Computed values

HfPt2Cu [I4/mmm, No. 139], (100)-oriented surface, film 5.9 angstroms in thickness
functional: PBEsol
average DOS within approximately ±0.2 eV of the Fermi level: 0.901 states/eV per atom

Y6Al2O [Fm-3m, No. 225], (111)-oriented surface, film 21.8 angstroms in thickness
functional: PBEsol
average DOS within approximately ±0.2 eV of the Fermi level: 0.953 states/eV per atom

ScCo4Sb2 [P42/mnm, No. 136], (100)-oriented surface, film 3.6 angstroms in thickness
functional: HSEsol
average DOS within approximately ±0.2 eV of the Fermi level: 0.327 states/eV per atom
spin polarisation near the Fermi level: -34.64 %
maximum local spin moment: 2.112 μ_B

La4BBrCl4 [C2/m], (010) surface, 8.2 Å film
functional: HSE06
average DOS within approximately ±0.2 eV of the Fermi level: 0.455 states/eV per atom

lacunar spinel V4GeSe8 [F-43m], (001) surface, 15.1 Å film
functional: BLYP
average DOS within approximately ±0.2 eV of the Fermi level: 0.345 states/eV per atom
spin polarisation near the Fermi level: -47.13 %
maximum local spin moment: 1.257 μ_B

Ca2N2I [C2/c], (010) surface, 6.1 Å film
functional: LDA
average DOS within approximately ±0.2 eV of the Fermi level: 0.343 states/eV per atom

Hf2TaNi [P4/mmm], (110) surface, 13.2 Å film
functional: rev-vdW-DF2
average DOS within approximately ±0.2 eV of the Fermi level: 0.958 states/eV per atom

Zr2CoGa3, (10-10) film, about 9 Å thick (on the ordered crystal's own axes)
functional: PBEsol
average DOS within approximately ±0.2 eV of the Fermi level: 0.904 states/eV per atom

SrPdSb [I41md, No. 109], (100)-oriented surface, film 11.2 angstroms in thickness
functional: r2SCAN+SOC
average DOS within approximately ±0.2 eV of the Fermi level: 0.481 states/eV per atom

Ca2In2Bi3 [C2/m, No. 12], (110)-oriented surface, film 8.7 angstroms in thickness
functional: PBEsol
average DOS within approximately ±0.2 eV of the Fermi level: 0.391 states/eV per atom

Mg6PtAg2 [P-3m1]
functional: WC
average DOS within approximately ±0.2 eV of the Fermi level: 0.288 states/eV per atom

Pd7In3 [C2/m, No. 12], (010)-oriented surface, film 8.2 angstroms in thickness
functional: MGGAC
average DOS within approximately ±0.2 eV of the Fermi level: 0.399 states/eV per atom

TaMn, (110)-oriented film, thickness ≈ 13 Å
functional: HSE06
average DOS within approximately ±0.2 eV of the Fermi level: 0.366 states/eV per atom

CaMg2Cu4, (100) film, about 13 Å thick (on the ordered crystal's own axes), with Ag for the outermost Cu
functional: PBEsol
average DOS within approximately ±0.2 eV of the Fermi level: 0.432 states/eV per atom

SrZn, (001) film, about 12 Å thick, with Cd for the outermost Zn
functional: optB88-vdW
average DOS within approximately ±0.2 eV of the Fermi level: 0.934 states/eV per atom

Ta5WMo4 [P4/mmm, No. 123], (110)-oriented surface, film 9.0 angstroms in thickness
functional: r2SCAN
remark: doubtful
average DOS within approximately ±0.2 eV of the Fermi level: 0.703 states/eV per atom

Ni5Ge [Cmme], (110) surface, 4.0 Å film
functional: r2SCAN
average DOS within approximately ±0.2 eV of the Fermi level: 1.119 states/eV per atom
spin polarisation near the Fermi level: -58.85 %
maximum local spin moment: 0.829 μ_B

ScCrO4 [I41/amd, No. 141], (110)-oriented surface, film 7.2 angstroms in thickness
functional: r2SCAN
average DOS within approximately ±0.2 eV of the Fermi level: 0.309 states/eV per atom
spin polarisation near the Fermi level: 100 %
maximum local spin moment: 1.527 μ_B

Co3AlSi5 [C2/c, No. 15], (100)-oriented surface, film 11.4 angstroms in thickness
functional: LDA
average DOS within approximately ±0.2 eV of the Fermi level: 0.499 states/eV per atom

La2Au [Pnma, No. 62], (001)-oriented surface, film 14.1 angstroms in thickness
functional: SG4
average DOS within approximately ±0.2 eV of the Fermi level: 1.172 states/eV per atom

Pt8Sb [I4/mmm, No. 139]
functional: r2SCAN+SOC
average DOS within approximately ±0.2 eV of the Fermi level: 0.942 states/eV per atom

ScHfCo2 [P4/mmm, No. 123], (110)-oriented surface, film 8.8 angstroms in thickness
functional: PBEsol
average DOS within approximately ±0.2 eV of the Fermi level: 0.664 states/eV per atom
spin polarisation near the Fermi level: -0.84 %
maximum local spin moment: 0.123 μ_B

Mg5Sc4 [I4/mmm, No. 139], (110)-oriented surface, film 13.3 angstroms in thickness
functional: r2SCAN
average DOS within approximately ±0.2 eV of the Fermi level: 1.134 states/eV per atom

Zr4NO [I41md], (110) surface, 10.7 Å film
functional: WC
average DOS within approximately ±0.2 eV of the Fermi level: 0.995 states/eV per atom